Calculations on the point defect Si(Ga) in VNiGa (P-6m2, hexagonal) (site fraction 1/12) with r²SCAN yield a density of states within about 0.4 eV of the Fermi energy of 0.937 states/eV per atom. With PBEsol, we obtain for Ag substituting for Mg in Mg2Al3B10 (P6/mmm) (12.5% Ag) (remark: doubtful: differences from other cells or methods may come from unequal k-meshes, smearings or other settings) a density of states within about 0.4 eV of the Fermi energy of 0.121 states/eV per atom. With r²SCAN, we obtain for CaScAu4Al2 (R-3m) a density of states within about 0.4 eV of the Fermi energy of 0.377 states/eV per atom. Calculations on CaNiGe (P4/nmm, tetragonal) with r²SCAN+rVV10 yield a density of states within about 0.4 eV of the Fermi energy of 0.709 states/eV per atom. With r²SCAN, we obtain for the point defect W(Pu) in PuNi2Si2 (I4/mmm, tetragonal) (site fraction 1/8) a density of states within about 0.4 eV of the Fermi energy of 0.875 states/eV per atom, a spin polarization near EF of -0.61 %, a net μ_spin per cell of 7.116 μ_B and a largest on-site spin moment of 4.918 μ_B. With OFR2, we obtain for ScHf5N6 (C2/m) a density of states within about 0.4 eV of the Fermi energy of 0.297 states/eV per atom. Calculations on the point defect Li(Ag) (next to 12 Ag) in ZrAg5 (C2/m, monoclinic) (site fraction 1/30) with PBEsol yield a density of states within about 0.4 eV of the Fermi energy of 0.441 states/eV per atom. With HSE06, we obtain for the point defect Au(Ir) in Zr5Ir3 (P6_3/mcm, hexagonal) (16.7% Au substitution) a density of states within about 0.4 eV of the Fermi energy of 0.696 states/eV per atom. With PBEsol, we obtain for W2TiMoS8 (Pmm2, orthorhombic) a density of states within about 0.4 eV of the Fermi energy of 0.282 states/eV per atom. With HSE06, we obtain for La4Sn3 (I-43d, cubic) (remark: doubtful: the average over energy may be far from the value at the Fermi level itself, and can even change the other way) a density of states within about 0.4 eV of the Fermi energy of 0.399 states/eV per atom. With HSE06, we obtain for Al substituting for Sn in Zr5SnGe2 (Fmmm) (1 in 4) a density of states within about 0.4 eV of the Fermi energy of 0.729 states/eV per atom. With r²SCAN+SOC, we obtain for the neutral point defect V(W) in WMo2CrN4 (P-6m2, hexagonal) (32 atoms per supercell) a density of states within about 0.4 eV of the Fermi energy of 0.493 states/eV per atom. Calculations on the neutral point defect V(Cu) (5-fold site) in Sr2MgCu3As4 (P-4m2, tetragonal) (40 atoms per supercell) with PBEsol yield a density of states within about 0.4 eV of the Fermi energy of 0.215 states/eV per atom. Calculations on Ba2CaIn2Sb4 (C2/m, monoclinic) with LDA (remark: doubtful) yield a density of states within about 0.4 eV of the Fermi energy of 0.255 states/eV per atom. Calculations on the neutral point defect V(O) (site 2 of 2) in LiRuO3 (C2/m, monoclinic) (30 atoms per supercell) with r²SCAN yield a density of states within about 0.4 eV of the Fermi energy of 0.450 states/eV per atom. Calculations on La2YAg6Al6 (Fmmm, orthorhombic) with TM yield a density of states within about 0.4 eV of the Fermi energy of 0.556 states/eV per atom.